bcc Mo(110)/orthorhombic Pd7Se4(110) by r2SCAN+rVV10 -> work of separation per unit area 3.63 J m-2, shortest distance across the interface 2.52 Å
AlB2-type YSi2(10-11)/hexagonal WC(10-11) by r2SCAN+rVV10 -> work of separation per unit area 3.41 J m-2, shortest distance across the interface 2.47 Å, junction contact potential -0.0841 eV
monoclinic LaTaO4(001) contacted by cubic Sc3InN(110), lattice match 2 by r2SCAN+rVV10 with HSE06 band edges (remark: this method failed a lab check: a barrier's change between two metals on one substrate) -> φ_Bn 0.589 eV, φ_Bp 4.41 eV
sodalite-type Ca4Al6O13(100) contacted by fcc Pt(100) by r2SCAN+rVV10 with HSE06 band edges (remark: this method failed a lab check: a barrier's change between two metals on one substrate) -> φ_Bn 3.85 eV, φ_Bp 1.74 eV
P4/mmm TiAlN2(001) [rock salt (100)] on Cmce BaSiN2(010) by r2SCAN+rVV10 -> shortest distance across the interface 2.33 Å, interface dipole 1.82 eV
orthorhombic RuP2(010)/cubic Si(111), lattice match 2 by r2SCAN+rVV10 -> work of separation per unit area 2.27 J m-2, shortest distance across the interface 2.29 Å, interface dipole 0.189 eV
F-43m GaAs(110) on Cmcm Sr3Sn2O7(100), fit 2 by r2SCAN+rVV10 with HSE06 band edges -> hole barrier from GaAs into Sr3Sn2O7 2.28 eV, electron barrier from Sr3Sn2O7 into GaAs -0.544 eV
Pm-3m HfRu(100) on P42/mmc PtS(101) by r2SCAN+rVV10 -> shortest distance across the interface 2.46 Å, interface dipole -0.695 eV
SrZrO3/PbSnO3, coherently strained to (001)-oriented KNbO3 by a dielectric-dependent hybrid+SOC (remark: this method failed a lab check: barrier for electrons) -> electron barrier from SrZrO3 into PbSnO3 -1.78 eV
tetragonal CdGeAs2(101)/defect chalcopyrite ZnIn2Te4(100) by r2SCAN+rVV10 -> work of separation per unit area 0.451 J m-2, shortest distance across the interface 2.39 Å, interface dipole -0.821 eV
bilayer with phosphorene on top of SiH by r2SCAN+rVV10 with HSE06 band edges (remark: this method failed a lab check: barrier for holes) -> hole barrier from SiH into phosphorene -0.138 eV
hexagonal NaLa2(CO3)3F in P-6m2, hexagonal by r2SCAN meta-GGA -> atomic volume 12.2 A^3/atom